Calculated properties

harmonic transition-state theory on RPBE//rev-vdW-DF2 gives the reaction Mo(Cp)* + H* → Mo* + CpH* on Mo/N-terminated β-Mo2N(001) (remark: a lower minimum lies just before the saddle; only an estimate, as no saddle converged) a log10 of the forward rate constant in s⁻¹ (200 °C, per site at unit coverages) of -10.6, a log10 of the forward rate constant in s⁻¹ (300 °C, per site at unit coverages) of -6.5 and a log10 of the forward rate constant in s⁻¹ (400 °C, per site at unit coverages) of -3.7.